Calculated properties

Compound & Symmetry & Method & Lattice constant a [Å] & Lattice constant b [Å] & Lattice constant c [Å] & Density [g/cm³] & Mean distance to the nearest neighbour [Å] & Β of the conventional cell [°] \\
\hline
GeSiO4 & P21 & DFT (PBEsol) & 4.999 & 5.038 & 7.037 & 3.087 & 1.665 & 90.21 \\